compound & space group & method & remark & average of the 12 shortest interatomic distances from the Fe site [angstrom] \\
\hline
FeV & P2$_{1}$/m, monoclinic & r2SCAN & not the ground state; doubtful & 2.643 \\